Calculated properties

LAK on r²SCAN geometries predicts that an O atom (bonded to 2 In and 1 Zn; 3.15 Å from the defect) at interstitial H (charge +1; as a hydroxyl; nearest metals Zn at 2.2 Å, Zn at 2.4 Å, Zn at 2.7 Å, In at 2.7 Å and In at 2.9 Å) in amorphous InGaZnO4 (remark: such values missed their lab check; a learned potential made the glass) has a quadrupole coupling C_Q of ¹⁷O of 2.80 MHz.